DFT results

When the reaction C2H6* → 2 CH3* on Al/Cu-terminated η2-CuAl(001) (axes b < c < a) is calculated with harmonic transition-state theory on RPBE//rev-vdW-DF2 (remark: the reactant is unbound in this method, so this means little), the lg(k_fwd/s⁻¹) at 200 °C is -10.0, the lg(k_fwd/s⁻¹) at 300 °C is -6.0 and the lg(k_fwd/s⁻¹) at 400 °C is -3.1.

When Si₃H₈* → SiH₃SiH₂SiH₂* + H* on the Si-terminated NbSi₂(10-12) surface with 7.8 CH₃/nm² preadsorbed (surface cell area 1.53 nm²) is calculated with harmonic transition-state theory on optB88-vdW//rev-vdW-DF2 (remark: the same calculation in rev-vdW-DF2 missed its lab check on clean surfaces' barriers; the surface itself rearranges; it may split as it lands; may include a further rebuilding of the surface; getting through the layer probably has a higher barrier), the lg(k_fwd/s⁻¹) at 200 °C is 8.9, the lg(k_fwd/s⁻¹) at 300 °C is 9.3 and the lg(k_fwd/s⁻¹) at 400 °C is 9.5.